We ran DFT (PBEsol) on ordered CsSn$_{0.5}$Ge$_{0.5}$I$_2$Br [Pmmm] (superlattice with a 1 + 1 repeat) and found that its density is 4.663 g cm⁻³, its average distance from each atom to its closest neighbor is 3.125 Å, its lattice parameter along the a axis is 5.616 Å, its cell length b is 8.045 Å, its unit-cell parameter c is 8.864 Å and its average bond length from Ge to its 6 closest atoms is 2.937 Å.